Calculated properties

With r2SCAN meta-GGA, we obtain for Ca2 Cu4 Ga3 Ni1 [P-4m2] an interband ε2 (3 eV) of 4.8 and an interband ε2 (5 eV) of 5.7.
With r2SCAN+U shifted to the HSE06 gap, we obtain for Al3 Fe1 O8 Zn2 [R-3m] an onset of direct absorption at 1 per μm of 3.85 eV, a calculated onset above band gap of 0.12 eV, an onset of direct absorption at 10 per μm of 4.90 eV, a direct absorption at 589 nm of 0.00 per μm and an efficiency of an ideal solar cell 0.5 μm thick by direct absorption of 0.2 %.
With r2SCAN+rVV10, we obtain for K2ScUTe4 [P2/m] an electrons per atom (filled shells, K 3p) of 6.0, a band centre from the valence band top (filled shells, K 3p) of -15.08 eV, an electrons per atom (filled shells, Sc 3d) of 1.6, a band centre from the valence band top (filled shells, Sc 3d) of -3.00 eV, an electrons per atom (filled shells, U 6d) of 2.1 and an electrons per atom (filled shells, U 5f) of 3.2.
Calculations on Ba3 Ir2 O9 Sr1 [C2/c] with r2SCAN meta-GGA yield a mean Bader basin volume (Ba) of 23.9 Å³, a mean Bader basin volume (Sr) of 14.8 Å³, a mean Bader basin volume (Ir) of 11.0 Å³ and a mean Bader basin volume (O) of 13.7 Å³.